Computed values

| crystal | case | functional | remark | result |
|---|---|---|---|---|
| Mo_Cu substitutional defect at the Σ5(210)[001] STGB in fcc Cu | 1 Mo atom per 0.14 nm² of GB, loaded normal to the GB at 0 K, lateral dimensions fixed, 30-site bicrystal, minimum width 3.6 Å, GB spacing 12 Å, strain relative to the clean bicrystal length, tension positive | RPBE | - | normal stress (at 0% strain) -2.5 GPa; normal stress (at 3% strain) 2.6 GPa; normal stress (at 6% strain) 6.9 GPa; normal stress (at 9% strain) 10.3 GPa; normal stress (at 12% strain) 12.7 GPa; normal stress (at 15% strain) 14.3 GPa |
| Pb substituting for Al at the Σ7 (321)[-111] symmetric tilt grain boundary in fcc Al | one Pb atom per 0.30 nm² of boundary, pulled along its normal at 0 K with the lateral lattice held, 52-site bicrystal 4.9 Å across at its narrowest with boundaries 14 Å apart, strain counted from the clean bicrystal's length, tension positive | r²SCAN | a rearranged structure's, as it has already given way in part | normal stress (at 21% strain) 5.3 GPa |
| perfect fcc lattice of iridium | 0 K tensile loading normal to (112), laterally clamped and unsheared, slip excluded by the minimal cell, tension-positive convention | r²SCAN | - | normal stress (at 18% strain) 50.7 GPa; normal stress (at 18.75% strain) 50.6 GPa; normal stress (at 19.5% strain) 50.5 GPa; normal stress (at 21% strain) 49.9 GPa; normal stress (at 24% strain) 48.2 GPa; normal stress (at 27% strain) 46.0 GPa |